Computed values

[rev-vdW-DF2//r²SCAN+rVV10] rearranged form of bare β-Si3N4(0001), after replacing 4.0 N per nm² by 3 Cl each, reaction N(surface) + 3/2 Cl2(g) → 3 Cl(surface) + 1/2 N2(g), 1.50 nm² cell (remark: not checked against measurements; a rebuilt layer, which a real surface needn't reach; its edge-sharing tetrahedra may be unusually reactive): mean reaction energy (from zero up to this coverage) = -5.19 eV
[r²SCAN+rVV10] initially bare Si(100), with buckled dimers (p(2×2)), after adsorbing 0.8 HF per nm², removal of one surface atom as SiF(g), 1.18 nm² cell (remark: not checked against measurements; an upper bound): removal energy (at the easiest site found, with any ligands taken from the surface) = 5.99 eV
[LAK on r²SCAN geometries] amorphous In-Ga-Zn oxide (In:Ga:Zn = 2:2:1), O atom (bonded to 2 In, 1 Ga and 1 Zn; 3.70 Å from the defect) at interstitial H (charge +1; as a hydroxyl; nearest metals Zn at 2.3 Å, Zn at 2.5 Å, In at 2.7 Å, Ga at 2.9 Å and Ga at 3.0 Å) (remark: such values missed their lab check; a learned potential made the glass; includes a lasting rearrangement of the glass): quadrupole coupling C_Q of ¹⁷O = -1.43 MHz
[harmonic transition-state theory on RPBE//rev-vdW-DF2] CH3C(CH3)C(CH3)CH3* → CH3C(CH2)C(CH3)CH3* + H* on Ru(10-11) (remark: the reactant is unbound in this method, so this means little): log10 of the forward rate constant in s⁻¹ (200 °C) = 8.2, log10 of the forward rate constant in s⁻¹ (300 °C) = 8.9, log10 of the forward rate constant in s⁻¹ (400 °C) = 9.4
[LAK on r²SCAN geometries] am-Ga2O3, O atom (bonded to 3 Ga; 2.90 Å from the defect) at an O vacancy (charge 0; the missing O was bonded to 4 Ga; nearest metals Ga at 1.4 Å, Ga at 2.0 Å, Ga at 2.1 Å, Ga at 2.2 Å and Ga at 3.4 Å) (remark: such values missed their lab check; a learned potential made the glass): quadrupole coupling C_Q of ¹⁷O = 4.56 MHz
[r²SCAN+rVV10] zinc blende AlN with Ca on 25% of the cation sites and Si on 25% of the cation sites, stress-free, one quasi-random Al24Ca12Si12N48 cell: mean Bader charge of Al = 2.48 e, mean Bader charge of Si = 3.10 e, mean Bader charge of Ca = 1.42 e, mean Bader charge of N = -2.37 e
[DFT-r2SCAN] a-GaZnO (Ga:Zn = 1:1), O atom (bonded to 2 Ga and 2 Zn; 2.89 Å from the defect) at an O vacancy holding one H (charge -1; as H on metal; the missing O was bonded to 2 Ga and 2 Zn; nearest metals Zn at 1.9 Å, Ga at 2.1 Å, Ga at 2.1 Å, Zn at 2.2 Å and Zn at 3.2 Å) (remark: such values missed their lab check; a learned potential made the glass; metals trap two of the electrons, and in HSE06 such forms are almost never as stable as charge +1; the sign means little, as η is near 1): quadrupole coupling C_Q of ¹⁷O = -3.25 MHz, field-gradient asymmetry η = 0.98
[ωB97M-V//ωB97X-D3(BJ)] gaseous GeF2Br, name: bromodifluorogermyl radical: Br 4p share of the extra electron's orbital in the relaxed anion = 36 %, Ge 4s share of the extra electron's orbital in the relaxed anion = 27 %, Ge 4p share of the extra electron's orbital in the relaxed anion = 20 %, F 2p share of the extra electron's orbital in the relaxed anion = 14 %, root-mean-square radius of the extra electron's orbital in the relaxed anion = 2.0 Å
[r²SCAN ΔSCF] germanium, fluorine interstitial adjacent to nitrogen at a substitutional site, at the measured lattice, charge 0, atom: Ge with 1 N at 1.96 Å and 3 Ge at 2.44 to 2.54 Å, 2.0 Å from the defect (remark: such values missed their lab check; one k-point can split like atoms by about 0.3 eV): core-level Ge 2p binding-energy shift (relative to the perfect crystal) = 0.40 eV, initial-state part of the Ge 2p shift (relative to the perfect crystal) = 0.28 eV, final-state (screening) part of the Ge 2p shift (relative to the perfect crystal) = 0.12 eV
[ωB97M-V//ωB97X-D3(BJ)] gaseous CHF2I, name: difluoroiodomethane: I 5p share of the orbital emptied by vertical ionization = 98 %, root-mean-square radius of the orbital emptied by vertical ionization = 1.5 Å
[one-shot HSE06 on r²SCAN+rVV10 orbitals and geometries] a free-standing (-111) film of 5 cation layers cut from monoclinic (P21/c) ZrO2, with 4 HF taken up on each face per 44 Å² cell (remark: not checked against measurements): surface energy (mean of both faces, relative to the crystal and free HF at 0 K) = -0.94 J/m², energy relative to the bulk monoclinic (P21/c) phase and free HF at 0 K = -259.9 meV per cation, energy change from the bare film (per HF taken up, negative if favorable) = -1.372 eV
[DFT (LDA)] Hf0.5Zr0.5O2 (polar orthorhombic, No. 29) doped with Gd on 6.25% of cation sites and F on 3.12% of anion sites, stress-free, single Hf15Zr15Gd2O62F2 special quasirandom structure, collective polarization reversal through the Pbcm intermediate with oxygen crossing the cation planes (remark: not checked against measurements): switching barrier = 138.4 meV per formula unit, energy of the reversed state relative to the start, with the dopants left in place = 0.9 meV per formula unit, spontaneous polarization (half the charge switched along c) = 64.8 μC/cm²
[HISS] Cl on O's site in amorphous InGaZnO4 of low density (5.53 g/cm³), at an O site originally bonded to Ga at 1.87 Å, In at 2.11 Å, In at 2.24 Å, In at 2.42 Å, Fermi level at the conduction band minimum, against ½Cl2 and ½O2 (remark: a learned potential made the glass; not checked against measurements; one site in one model; includes a lasting rearrangement of the glass): formation energy (charge +1) = 3.07 eV
[harmonic transition-state theory on RPBE//rev-vdW-DF2] reaction TiCpCl2* + Al(CH3)2Cl2* → Ti(CH3)CpCl2* + Al(CH3)Cl2* on Al-terminated Al3Ti(110) (remark: only an estimate, as no saddle converged; further bonds break past the saddle): log10 of the forward rate constant in s⁻¹ (200 °C, per site at unit coverages) = -11.6, log10 of the forward rate constant in s⁻¹ (300 °C, per site at unit coverages) = -7.5, log10 of the forward rate constant in s⁻¹ (400 °C, per site at unit coverages) = -4.7, log10 of the backward rate constant in s⁻¹ (300 °C, per site at unit coverages) = 0.7
[ωB97X-D3(BJ)] gaseous HCOCl⁺, doublet, cation of: formyl chloride: harmonic wavenumber (mode 1 of 6 in ascending order) = 317 cm-1, harmonic wavenumber (mode 2 of 6 in ascending order) = 863 cm-1, harmonic wavenumber (mode 3 of 6 in ascending order) = 914 cm-1, harmonic wavenumber (mode 4 of 6 in ascending order) = 1164 cm-1, harmonic wavenumber (mode 5 of 6 in ascending order) = 1490 cm-1, harmonic wavenumber (mode 6 of 6 in ascending order) = 2966 cm-1
[DFT-r2SCAN] CuAu-ordered GaAlAs2 (space group P-4m2), Hf on Al's site, an ordered alloy: unpaired electrons (charge +1) = 0.0, unpaired electrons (charge 0) = 1, local moment on the Hf atom (charge 0, in its PAW sphere) = 0.43 μB
[PBEsol ΔSCF on r²SCAN+rVV10 geometries] clean RuAl(110) surface, F atom (bonded to Ti) of intact adsorbed TiF4, at a coverage of 1.00/nm² (remark: not checked against measurements): core-level F 1s binding-energy shift (relative to F bonded to Ti in gaseous TiF4, after adding the adsorbate-free surface's work function) = -4.03 eV
[r²SCAN+rVV10//rev-vdW-DF2] Ir(CH3)F5 adsorbed on Al/Ir-terminated IrAl(110) (remark: the same calculation in rev-vdW-DF2 missed its lab check): formation energy (against Ir(s), CH4(g), HF(g) and H2(g)) = 1.64 eV
[r²SCAN+rVV10] OH-terminated α-Al2O3(0001) with 15.3 bridging OH nm⁻², band of the Al-O stretch of OH bonded to two Al (mixed with the motion of the slab's own bonds; one mode per cell) at the reacting site after the step O-H* + SiMe3Cl → O-SiMe3* + HCl, 1.4 nm² surface cell (remark: not checked against measurements; the product may have lower forms; less sure, as it couples to atoms that were held): infrared intensity (per cell, field normal to the surface) = 3.2 km/mol
[ωB97X-D3(BJ)] gaseous LaCl3(NCMe)⁺, doublet, cation of: (acetonitrile)trichlorolanthanum: Hirshfeld charge on the La atom = 1.02 e, least positive Hirshfeld charge on one Cl atom = -0.25 e, most positive Hirshfeld charge on one Cl atom = -0.04 e, Hirshfeld charge on the acetonitrile ligand = 0.31 e, Hirshfeld spin population on the La atom = 0.01, lowest Hirshfeld spin population on one Cl atom = 0.00
[HSE06 + Boltzmann transport with a constant mean free path] Cu4Al (space group P213), r2SCAN structure (remark: the same calculation in r2SCAN missed its lab check; the mean Hall coefficient's sign depends on the scattering that is assumed): ordinary weak-field Hall coefficient at 295 K (negative if electron-like) = 2.99 ×10⁻¹⁰ m³/C
[r²SCAN + Boltzmann transport with a constant mean free path] tantalum nitride (space group P-62m, no. 189), r2SCAN-optimized geometry (remark: not checked against measurements): transverse orbital magnetoresistance Δρ/ρ (averaged over three axes, with field times mean free path at 100 T nm) = 0.35 %, transverse orbital magnetoresistance Δρ/ρ (averaged over three axes, with field times mean free path at 1000 T nm) = 23 %, longitudinal orbital magnetoresistance Δρ/ρ (averaged over three axes, with field times mean free path at 100 T nm) = 0.032 %, longitudinal orbital magnetoresistance Δρ/ρ (averaged over three axes, with field times mean free path at 1000 T nm) = 1.4 %
[harmonic transition-state theory on rev-vdW-DF2] CH2CH2I* → C2H4* + I* on Co(0001) (remark: this method missed its lab check on barriers; no saddle, as the path falls straight to the products; a reactant or product has no intact minimum): log10 of the backward rate constant in s⁻¹ (300 °C, per site at unit coverages) = -4.3
[DFT-r2SCAN] amorphous InGaZnO_x (In/Ga/Zn molar ratio 2/1/1), O atom (bonded to 3 In and 1 Zn; 3.19 Å from the defect) at an O vacancy holding one H (charge -1; as H on metal; the missing O was bonded to 1 Ga and 2 Zn; nearest metals Zn at 1.6 Å, Ga at 1.6 Å, Zn at 2.2 Å, Zn at 2.6 Å and In at 3.3 Å) (remark: not checked against measurements; a learned potential made the glass; the structure isn't a minimum in HSE06; it may ionize in a larger cell; metals trap two of the electrons, and in HSE06 such forms are almost never as stable as charge +1; without the cell's charged background, about 0.2 eV higher per unit of positive charge; with the core hole its sign may differ): initial-state O 1s binding-energy shift (relative to its element's mean in the defect-free film) = -0.64 eV, initial-state O 1s binding-energy shift (relative to the same atom without the defect) = -0.39 eV